1. magnesium cyanamide (MgCN₂) (R-3m, No. 166): SCAN+rVV10 (remark: doubtful: it includes the strain energy of another functional's geometry) formation enthalpy -0.85 eV atom⁻¹ [measured: formation enthalpy = -61 kcal/mol (298 K)]
2. Zr₃Pt₃AlGa₂ (Amm2, No. 38): PET-OMAD-S (machine-learned potential) (remark: doubtful: the cell and its end members may not have kept one structure) ΔH_mix relative to ZrPtGa (P-62m) and ZrPtAl (P-62m) -3.272 meV atom⁻¹
3. SrGaTaO5 (C2/c): HSE06 mean Ta–neighbor distance (6 nearest neighbors) 1.980 Å
4. ThOHCl (R-3m, No. 166): HISS electron effective mass m* 2.11 m₀
5. In₂Ga₂SSe₃ (P3m1, No. 156), Zn_In (next to 1 In and 3 S), 1 in 8: r2SCAN+D3(BJ) (remark: doubtful) energy of substitution 0.68 eV
6. MnGaGe (I4/mmm, No. 139), neutral V_Ga, 30-atom cell, from the pure elements: r2SCAN+rVV10 (remark: doubtful: it includes the strain energy of another functional's geometry) E_form 1.29 eV
7. orthorhombic cadmium stannate, Pb_Sn, 1 in 4: r2SCAN energy of substitution 2.64 eV
8. CrPd14Ga (P4/mmm), neutral Cr-on-Pd antisite (site 2 of 5), 32-atom cell, from the pure elements: PET-OMat-S (machine-learned potential) E_form -0.03 eV
9. Cs₂PdH₂ (Pnnm, No. 58), neutral V_Cs, 30-atom cell, from the pure elements: r2SCAN E_form 2.64 eV
10. CrTe₂I (C2/m, No. 12), 2D sheet, 2 layers: HISS net magnetization 0.75 Bohr magnetons per atom
11. Ca₄Ag₂Ga (R-3m, No. 166): SevenNet-0 (machine-learned potential) V/N 29.3 Å³/atom
12. CeCoSb2 (P4/nmm): v2-sregTM (remark: doubtful) net magnetization 0.15 Bohr magnetons per atom
13. Ti₃VAl₂C₂ (P-3m1, No. 164), Ta_Ti (site 3 of 3), 5.56% Ta: r2SCAN+SOC density of states N(E) averaged over approximately EF ± 0.4 eV 0.426 states/eV per atom
14. Y2ScN3 (Immm), (010) surface, 7.1 Å film: MACE-MPA-0 (machine-learned potential) specific surface energy 1.13 J/m²
15. HfPt4Se10 (P-3m1), neutral Pt vacancy (site 1 of 2), 45-atom cell: rev-vdW-DF2 density of states N(E) averaged over approximately EF ± 0.4 eV 0.237 states/eV per atom
16. NiPd₂Tl (P4/mmm, No. 123): r2SCAN lattice parameter a 4.013 Å, unit cell dimension c 3.886 Å, density 12.62 g/cc, nearest-neighbor distance averaged over all atoms 2.793 Å, mean Ni–neighbor distance (12 nearest neighbors) 2.808 Å